{"compound": "trigonal At2 Zn1", "space_group": "P-3m1", "method": "r²SCAN+rVV10", "V/N [Å³/atom]": 34.7}
{"compound": "GeSbSe3", "space_group": "R-3", "method": "SevenNet-l3i5+D3(BJ) (machine-learned potential)", "V/N [Å³/atom]": 25.9}